Al5Co2Cu2Pt [C2/m]
functional: GGA-PBEsol
density of states within about 0.4 eV of the Fermi level: 0.428 states/eV per atom

CoIr2Zn, (110)-oriented film, film thickness ~8 Å
functional: GGA-PBEsol
density of states within about 0.2 eV of the Fermi level: 1.180 states/eV per atom
spin polarisation near the Fermi level: -30.85 %
largest spin moment on one atom: 1.531 μB

Y3Zn2Ga [P4/mmm], (110) surface, 5.0 Å film
functional: r²SCAN
surface energy: 1.17 J/m2

Mn2Co4SiGe [P4/mmm]
functional: r²SCAN
density of states within about 0.4 eV of the Fermi level: 0.312 states/eV per atom
spin polarisation near the Fermi level: 79.14 %
largest spin moment on one atom: 3.273 μB

HfGeO4 (hafnium germanate) [I41/a], hafnium-site palladium, substitution level 1/8
functional: GGA-PBEsol
computed widest gap near the Fermi level: 2.060 eV
computed gap between filled and empty levels: 1.273 eV

Ag5MgPd6 [Cmmm]
functional: EAM (force field)
remark: doubtful: it relaxed to a cell whose proportions differ from the given one's by over 8%
volume: 16.0 Å³/atom

Al3GaO10Si2 [Cm]
functional: GGA-PBEsol
mean electronic relative permittivity: 3.293
long-wavelength refractive index (mean over directions): 1.815

S7TeW4 [Pm]
functional: MS-PBEl
density of states within about 0.4 eV of the Fermi level: 0.242 states/eV per atom

CoNi2W [I4/mmm], (100) face, film 7.0 angstroms in thickness
functional: GGA-PBEsol
computed band gap: 0.00 eV

Co3Ni2Si5 [P4/mmm], (110) face, film 7.9 angstroms in thickness
functional: HISS
remark: doubtful: it includes the strain energy of another functional's geometry
surface energy: 0.86 J/m2

RuIr2Si2 [P-3m1], (10-11) surface, 11.4 Å film
functional: r²SCAN
work function: 4.88 eV

Ga3Y4Zn [Pmm2], neutral antisite zinc on the yttrium sublattice (next to 6 Ga and 1 Zn), 32-atom simulation cell
functional: r²SCAN
density of states within about 0.4 eV of the Fermi level: 0.766 states/eV per atom